yttrium molybdenum nitride YMoN3 (C2/c, monoclinic), (010) surface
functional: HSE06, as a correction to r²SCAN
remark: about 0.4 eV less on a face of like energy
E_vac − EC (HSE06): 3.63 eV
IP (HSE06, most stable facet): 6.64 eV

ordered InSb0.5P0.5 (I-42d, tetragonal)
functional: r²SCAN+rVV10
shear modulus: 28 GPa
Young's modulus: 71 GPa